[HSE] NbSbTa₂ in P4₂/mmc, point defect Ta(Nb)[0], supercell of 32 atoms: density of states within about 0.4 eV of the Fermi energy = 0.370 states/eV per atom
[GGA-PBEsol] Cu₄In₂MgTi in P4/mmm, point defect Sc(Ti), sublattice concentration 1/4: density of states within about 0.4 eV of the Fermi energy = 0.347 states/eV per atom
[GGA-PBEsol] Co₂NiPdTe₆ in R3, point defect V(Te)[0] (site 2 of 2), 30-atom cell, μi = μi(pure element): energy of formation = 1.70 eV
[GGA-PBEsol] Al₁₆Ru₇Ti₆ in Fm-3m, point defect V(Ru)[0] (site 2 of 2), 29-atom cell, μi = μi(pure element): energy of formation = 2.00 eV
[GGA-PBEsol] Cl₆CsHgTl in P312: softest optical mode frequency at q = 0 (negative if unstable) = 32.06 cm-1
[MACE-MPA-0 (machine-learned potential)] CoRhSe₄Ti in Cm: bulk modulus K = 79 GPa
[MVS] AuCu3-type Tl₃U: density of states within about 0.4 eV of the Fermi energy = 0.476 states/eV per atom, maximum local spin moment = 2.789 Bohr magnetons [experimental value: ordered moment 1.6 μB (AuCu3 type, for U, neutron diffraction or Mössbauer)]
[r²SCAN] MnNi3Se4 in P-43m: E_form = -0.36 eV per atom
[HSE06+D3] CuC₄N₂H₄Cl₂ in C2/m, ultrathin sheet, 2-layer slab: maximum local spin moment = 0.661 Bohr magnetons
[r²SCAN] LiPVO4F in P-1, Ge substituting for P, 1 in 4: total magnetization of the cell = 7 Bohr magnetons, maximum local spin moment = 1.548 Bohr magnetons
[HSE06+D3] HfPt3S8 in C2/m, sheet, 1 layer: computed bandgap energy = 2.01 eV
[HSE] CuIn5Se8 in C2, neutral Li interstitial, 28-atom cell: computed largest gap near EF = 0.815 eV, computed HOMO-LUMO gap = 0.000 eV [experimental value: undoped CuIn5Se8 (phase not stated): band gap 1.32 eV (ordered vacancy compound)]